Calculations on the reaction Mo(PhEt)2 → Mo(PhEt)* + PhEt (Mo(PhEt)2 = bis(ethylbenzene)molybdenum) on chlorinated monoclinic HfO2(-111), with 2.3 terminal Cl and 6.9 bridging Cl per nm² (1.31 nm² cell, gas at 10 Pa) with transition-state theory on rev-vdW-DF2//r2SCAN+rVV10 (remark: this method missed its lab check on sticking probabilities; a lower path may exist; a spin crossing wasn't calculated; an electron probably moves on adsorption; includes the strain of a crowded layer; the saddle may be that of another motion) yield a log10(r_net / s⁻¹) per site at 150 °C, competing reactions neglected of -12.5, a log10(r_net / s⁻¹) per site at 250 °C, competing reactions neglected of -10.2, a log10(r_net / s⁻¹) per site at 350 °C, competing reactions neglected of -8.7 and a log10(r_net / s⁻¹) per site at 450 °C, competing reactions neglected of -7.5.